Na2MgGeO4 (Pc) was studied in TASK, where its calculated excess of the least direct gap over the band gap in TASK equals 0.07 eV.
ordered In0.5Al0.5N (Pna21, #33) was studied in TASK, where its calculated excess of the least direct gap over the band gap in TASK equals 0.00 eV.